Simulation summary

PET-MAD-S 1.6+D3(BJ) (machine-learned potential) predicts that HfPb2GeO8 (Immm) has a G_H of 76.18 GPa, an aggregate Young's modulus Y (VRH) of 200.8 GPa, an isotropic Poisson ratio (VRH) of 0.318, an isotropic aggregate V_P of 5.671 km s⁻¹, a polycrystalline transverse sound velocity of 2.932 km s⁻¹ and a Debye temperature from elastic constants of 422.3 K.

MACE-MPA-0 (machine-learned potential) gives TiHf2NbC4 (Pmm2) a G_H of 191.2 GPa, an aggregate Young's modulus Y (VRH) of 465.2 GPa, an isotropic Poisson ratio (VRH) of 0.216, an isotropic aggregate V_P of 7.396 km s⁻¹, a polycrystalline transverse sound velocity of 4.449 km s⁻¹ and a Debye temperature from elastic constants of 644.8 K.

MACE-MPA-0 (machine-learned potential) predicts that ScPdNiIn (F-43m) has a G_H of 36.23 GPa, an aggregate Young's modulus Y (VRH) of 97.67 GPa, a C11 of 129.1 GPa, a C12 of 95.82 GPa, a C44 of 60.59 GPa and an isotropic Poisson ratio (VRH) of 0.348.

PBEsol predicts that CsRbTe (F-43m) has a G_H of 4.72 GPa, an aggregate Young's modulus Y (VRH) of 12.51 GPa, a ΔE (vs. P4/nmm phase) of 6.01 meV atom⁻¹, an isotropic Poisson ratio (VRH) of 0.326 and an isotropic aggregate V_P of 2.261 km s⁻¹.

PET-OMAD-S (machine-learned potential) predicts that Zn3Al2 (I4/mmm) has a G_H of 20.88 GPa, an aggregate Young's modulus Y (VRH) of 57.80 GPa, a C11 of 114.3 GPa, a C12 of 82.99 GPa, a C13 of 52.82 GPa and a C33 of 141.4 GPa.

MACE-MPA-0 (machine-learned potential) gives Sr2TlInBrCl5 (P1) a G_H of 6.48 GPa, an aggregate Young's modulus Y (VRH) of 17.30 GPa, a Γ-point frequency of the computational cell's topmost phonon branch of 209.3 cm-1, an excess enthalpy over a mechanical mixture of R3 Sr2TlInBr6 and R3 Sr2TlInCl6 of 0.468 meV atom⁻¹, an isotropic Poisson ratio (VRH) of 0.336 and an isotropic aggregate V_P of 2.749 km s⁻¹.

PET-MAD-S 1.6 (machine-learned potential) gives MgAgZn2 (I4/mmm) a G_H of 19.50 GPa, an aggregate Young's modulus Y (VRH) of 53.79 GPa, a C11 of 91.00 GPa, a C12 of 71.85 GPa, a C13 of 64.79 GPa and a C33 of 84.91 GPa.

PET-OMAD-S (machine-learned potential) predicts that ZnGa2SnN4 (Pmm2) has a G_H of 77.89 GPa, an aggregate Young's modulus Y (VRH) of 200.0 GPa, an isotropic Poisson ratio (VRH) of 0.284, an isotropic aggregate V_P of 6.379 km s⁻¹, a polycrystalline transverse sound velocity of 3.504 km s⁻¹ and a Debye temperature from elastic constants of 502.2 K.

HSE06 predicts that TiTaWGa (F-43m) has a G_H of 71.15 GPa, an aggregate Young's modulus Y (VRH) of 190.5 GPa, a C11 of 246.3 GPa, a C12 of 172.5 GPa, a C44 of 110.2 GPa and an isotropic Poisson ratio (VRH) of 0.339.

MACE-MPA-0 (machine-learned potential) predicts that Cd3Mn3Se4Te2 (P3m1) (remark: not the ground state) has a G_H of 13.39 GPa, an aggregate Young's modulus Y (VRH) of 36.14 GPa, a C11 of 61.01 GPa, a C12 of 31.10 GPa, a C13 of 27.66 GPa and a C33 of 65.60 GPa.

MACE-MPA-0 (machine-learned potential) predicts that Sc4SnC2Sb (P-6m2) has a G_H of 56.44 GPa, an aggregate Young's modulus Y (VRH) of 138.9 GPa, a C11 of 187.5 GPa, a C12 of 67.09 GPa, a C13 of 32.73 GPa and a C33 of 146.1 GPa.

PET-OMat-S (machine-learned potential) gives MgAg2SnS4 (P-42m) a G_H of 16.20 GPa, an aggregate Young's modulus Y (VRH) of 43.98 GPa, a C11 of 63.08 GPa, a C12 of 46.04 GPa, a C13 of 44.31 GPa and a C33 of 66.55 GPa.

PBEsol gives CdHg6S7 (R3m) a G_H of 15.88 GPa, an aggregate Young's modulus Y (VRH) of 43.80 GPa, a C11 of 87.85 GPa, a C12 of 49.84 GPa, a C13 of 43.94 GPa and a C33 of 93.00 GPa.

PBEsol predicts that InAsO4 (I4_1/a) has a G_H of 51.22 GPa, an aggregate Young's modulus Y (VRH) of 138.7 GPa, a C11 of 295.9 GPa, a C12 of 142.0 GPa and a C13 of 111.8 GPa.

PET-MAD-S 1.6+D3(BJ) (machine-learned potential) predicts that RaSrBr4 (R-3m) has a G_H of 7.55 GPa, an aggregate Young's modulus Y (VRH) of 20.79 GPa, a C11 of 37.95 GPa, a C12 of 24.10 GPa, a C13 of 24.21 GPa and a C33 of 34.18 GPa.

PET-OMat-S (machine-learned potential) predicts that Ca2OS (R-3m) has a G_H of 42.48 GPa, an aggregate Young's modulus Y (VRH) of 106.5 GPa, a C11 of 121.6 GPa, a C12 of 55.60 GPa, a C13 of 39.58 GPa and a C33 of 135.4 GPa.